Calculations on Pt2Se4TaTe2 (No. 12) (same cell size and shape as VPt2Se4Te2) with PBEsol yield an avg. NN distance rNN of 2.578 Å and an average Ta-site bond length (6 nearest neighbors) of 2.621 Å. Calculations on Mg2HgO3 (P-3m1) with HSE06@PBE yield a computed band gap of 2.04 eV.